According to ωB97X-D3(BJ), gaseous Si(iPr)3 (name: triisopropylsilicon) has a Hirshfeld charge on the Si atom of 0.26 e, a Hirshfeld charge on each isopropyl ligand of -0.08 e, a Hirshfeld spin population on the Si atom of 0.72 and a Hirshfeld spin population on each isopropyl ligand of 0.09. According to ωB97X-D3(BJ), gaseous SiH2(SMe) (name: dihydrido(methanethiolato)silicon) has a Hirshfeld charge on the Si atom of 0.18 e, a Hirshfeld charge on each lone H on the central Si of -0.06 e, a Hirshfeld charge on the methanethiolato ligand of -0.04 e, a Hirshfeld spin population on the Si atom of 0.72, a Hirshfeld spin population on each lone H on the central Si of 0.04 and a Hirshfeld spin population on the methanethiolato ligand of 0.17. At the ωB97X-D3(BJ) level, gaseous Si(NMe2)3(OMe)⁺ (doublet, cation of: tris(dimethylamino)(methoxy)silane) shows a Hirshfeld charge on the Si atom of 0.52 e, a least positive Hirshfeld charge on one dimethylamido ligand of 0.03 e, a most positive Hirshfeld charge on one dimethylamido ligand of 0.33 e, a Hirshfeld charge on the methoxo ligand of -0.06 e, a Hirshfeld spin population on the Si atom of 0.01 and a lowest Hirshfeld spin population on one dimethylamido ligand of 0.00. According to ωB97X-D3(BJ), gaseous Si(OH)2(OMe)2 (name: dihydroxydimethoxysilane) has a Hirshfeld charge on the Si atom of 0.56 e, a Hirshfeld charge on each hydroxo ligand of -0.14 e and a Hirshfeld charge on each methoxo ligand of -0.14 e. At the ωB97X-D3(BJ) level, gaseous SiI(NMe2)3 (name: tris(dimethylamino)iodosilane) shows a Hirshfeld charge on the Si atom of 0.42 e, a Hirshfeld charge on the I atom of -0.18 e and a Hirshfeld charge on each dimethylamido ligand of -0.08 e. According to ωB97X-D3(BJ), gaseous SiOBr2⁺ (doublet, cation of: dibromooxosilicon) has a Hirshfeld charge on the Si atom of 0.62 e, a Hirshfeld charge on the O atom of -0.06 e, a Hirshfeld charge on each Br atom of 0.22 e, a Hirshfeld spin population on the Si atom of 0.04, a Hirshfeld spin population on the O atom of 0.88 and a Hirshfeld spin population on each Br atom of 0.04. At the ωB97X-D3(BJ) level, gaseous SiClBr2I (name: dibromochloroiodosilane) shows a Hirshfeld charge on the Si atom of 0.25 e, a Hirshfeld charge on the Cl atom of -0.09 e, a Hirshfeld charge on each Br atom of -0.07 e and a Hirshfeld charge on the I atom of -0.03 e. At the ωB97X-D3(BJ) level, gaseous Si(NCO)⁻ (triplet, anion of: (isocyanato)silicon) shows a Hirshfeld charge on the Si atom of -0.50 e, a Hirshfeld charge on the isocyanato ligand of -0.50 e, a Hirshfeld spin population on the Si atom of 1.74 and a Hirshfeld spin population on the isocyanato ligand of 0.26.